DFT results

When H_i in baddeleyite (ZrO2) (q = -1) is calculated with DFT-r2SCAN (remark: such values missed their lab check), the initial-state O 1s binding-energy shift from the perfect crystal (one atom 2.9 Å from the defect's centre) is -0.13 eV, the initial-state O 1s binding-energy shift from the perfect crystal (one atom 3.6 Å from the defect's centre) is -0.24 eV, the initial-state O 1s binding-energy shift from the perfect crystal (one atom 3.9 Å from the defect's centre) is -0.27 eV and the initial-state O 1s binding-energy shift from the perfect crystal (one atom 4.0 Å from the defect's centre) is -0.27 eV.
We ran DFT-r2SCAN on interstitial C in alpha-quartz SiO2 (P3221) (charge -2) (remark: such values missed their lab check) and found that its initial-state O 1s binding-energy shift from the perfect crystal (one atom 3.1 Å from the defect's centre, the lower in value of 2 sorts there) is -2.02 eV, its initial-state O 1s binding-energy shift from the perfect crystal (one atom 3.1 Å from the defect's centre, the higher in value of 2 sorts there) is -1.63 eV, its initial-state O 1s binding-energy shift from the perfect crystal (one atom 3.3 Å from the defect's centre) is -2.03 eV, its initial-state O 1s binding-energy shift from the perfect crystal (one atom 3.5 Å from the defect's centre, the lower in value of 2 sorts there) is -1.85 eV, its initial-state O 1s binding-energy shift from the perfect crystal (one atom 3.5 Å from the defect's centre, the higher in value of 2 sorts there) is -1.72 eV and its initial-state O 1s binding-energy shift from the perfect crystal (one atom 4.0 Å from the defect's centre) is -2.96 eV.
We ran DFT-r2SCAN on Al on Ga's site next to interstitial Ga in β-Ga2O3 (C2/m) (charge +1, on the Ga site with 4 O at 1.84 to 1.87 Å) (remark: such values missed their lab check) and found that its initial-state O 1s binding-energy shift from the perfect crystal (one atom 1.4 Å from the defect's centre, the lower in value of 2 sorts there) is 0.09 eV, its initial-state O 1s binding-energy shift from the perfect crystal (one atom 1.4 Å from the defect's centre, the higher in value of 2 sorts there) is 1.00 eV, its initial-state O 1s binding-energy shift from the perfect crystal (mean over 4 atoms 2.6 Å from the defect's centre) is 0.15 eV, its initial-state O 1s binding-energy shift from the perfect crystal (mean over 2 atoms 3.7 Å from the defect's centre) is 0.53 eV, its initial-state O 1s binding-energy shift from the perfect crystal (one atom 4.2 Å from the defect's centre, the 3rd highest in value of 3 sorts there) is 0.16 eV and its initial-state O 1s binding-energy shift from the perfect crystal (one atom 4.2 Å from the defect's centre, the 2nd highest in value of 3 sorts there) is 0.27 eV.
We ran DFT-r2SCAN on the F_O-V_Zr associate in ordered Hf0.5Zr0.5O2 (#7) (polar orthorhombic polymorph, (001) planes occupied alternately by hafnium and zirconium, defect of net charge -3 at the oxygen position 2.04 to 2.16 Å from 2 Zr and 2.13 Å from 1 Hf) (remark: such values missed their lab check) and found that its initial-state O 1s binding-energy shift from the perfect crystal (one atom 3.1 Å from the defect's centre, the 2nd highest in value of 3 sorts there) is -0.40 eV, its initial-state O 1s binding-energy shift from the perfect crystal (one atom 3.1 Å from the defect's centre, the highest in value of 3 sorts there) is -0.31 eV, its initial-state O 1s binding-energy shift from the perfect crystal (one atom 3.3 Å from the defect's centre) is -0.33 eV, its initial-state O 1s binding-energy shift from the perfect crystal (one atom 3.4 Å from the defect's centre, the lower in value of 2 sorts there) is -1.04 eV, its initial-state O 1s binding-energy shift from the perfect crystal (one atom 3.4 Å from the defect's centre, the higher in value of 2 sorts there) is -0.36 eV and its initial-state O 1s binding-energy shift from the perfect crystal (one atom 3.5 Å from the defect's centre) is -0.36 eV.
When Pb on Hf's site in monoclinic HfO2 (P21/c) (charge -2) is calculated with DFT-r2SCAN (remark: such values missed their lab check), the initial-state O 1s binding-energy shift from the perfect crystal (one atom 4.6 Å from the defect's centre) is -0.67 eV.
When Y_Al in corundum (Al2O3) (q = 0) is calculated with DFT-r2SCAN (remark: such values missed their lab check), the initial-state O 1s binding-energy shift from the perfect crystal (mean over 3 atoms 2.1 Å from the defect's centre) is -0.28 eV, the initial-state O 1s binding-energy shift from the perfect crystal (mean over 3 atoms 2.3 Å from the defect's centre) is -0.27 eV, the initial-state O 1s binding-energy shift from the perfect crystal (mean over 2 atoms 3.1 Å from the defect's centre, the lower in value of 2 sorts there) is 0.10 eV, the initial-state O 1s binding-energy shift from the perfect crystal (mean over 3 atoms 3.1 Å from the defect's centre, the higher in value of 2 sorts there) is 0.20 eV and the initial-state O 1s binding-energy shift from the perfect crystal (mean over 2 atoms 4.2 Å from the defect's centre) is -0.21 eV.
We ran DFT-r2SCAN on Br_O in c-In2O3 (q = +3) (remark: such values missed their lab check) and found that its initial-state O 1s binding-energy shift from the perfect crystal (one atom 3.3 Å from the defect's centre, the higher in value of 2 sorts there) is 1.40 eV and its initial-state O 1s binding-energy shift from the perfect crystal (one atom 3.9 Å from the defect's centre) is 1.44 eV.